Computed values

[HSE06 on r2SCAN geometries] indium phosphide in F-43m, Sn on In's site at the P core of the 90° Shockley partial, Burgers vector 1/6⟨112⟩, line along ⟨110⟩, glide plane (111), core structure: glide set, with the double-period reconstruction, one defect per 16.7 Å of line (remark: the same calculation in r2SCAN missed its lab check in Si; only the best place tried, as it's hardly bound or is repelled; includes the potential of a charged line, which depends on the cell): Eb to the dislocation (q = +1, Eb > 0 attractive) = -0.01 eV